Simulation summary

- Ca5Cu3 [P4/mmm]: r2SCAN states at the Fermi level per eV per atom of its element (Ca 3d) 0.76, states at the Fermi level per eV per atom of its element (Cu 3d) 0.055
- Ba2Te2Se5 [Imma]: r2SCAN+rVV10 field gradient Vzz (Ba) -5.37 ×10²¹ V/m², field gradient's asymmetry (Ba) 0.51, quadrupole coupling size (Ba) 30.6 MHz, highest NQR line (Ba) 16.0 MHz
- Y6PtTe3Se2 [C2/m]: r2SCAN+rVV10 elastic constant (C44) 64.4 GPa, elastic constant (C55) 33.6 GPa, elastic constant (C66) 28.5 GPa, elastic constant (C15) 14.6 GPa, elastic constant (C25) -9.2 GPa, elastic constant (C35) -5.7 GPa
- CoCu2Ga [P4/mmm, tetragonal]: r2SCAN reflectance (450 nm) 55 %, reflectance (550 nm) 56 %, reflectance (633 nm) 53 %, reflectance (650 nm) 54 %
- BiCu6O8 [Fm-3m]: r2SCAN+U calculated band gap with spin-orbit coupling 0.00 eV
- BiMg2Rb2Sb [P4mm, tetragonal]: r2SCAN+rVV10 hole mass (in the ab plane) 0.39 m_e, hole mass (along c) 6.7 m_e
- O33Ta12W [C2, monoclinic]: r2SCAN electron density of states mass 0.87 m_e, effective density of conduction states at 300 K 2e+19 per cm³, distance to the next conduction band 0.11 eV, hole mass 12 m_e, hole density of states mass 8.2 m_e, effective density of valence states at 300 K 5.9e+20 per cm³
- O4Rb4Sn [P-1, triclinic]: r2SCAN shifted to the HSE06 gap onset of direct absorption at 1 per μm 4.07 eV, calculated onset above band gap 0.27 eV, onset of direct absorption at 10 per μm 4.65 eV, direct absorption at 589 nm 0.00 per μm, efficiency of an ideal solar cell 0.5 μm thick by direct absorption 0.0 %